When Cu on N's site in Ti2N (P42/mnm) is calculated with r²SCAN, the atomic magnetic moment of copper is 0.0 μB, the relaxation volume is 15.8 Å³ and the minimum Cu-Ti distance is 2.20 Å.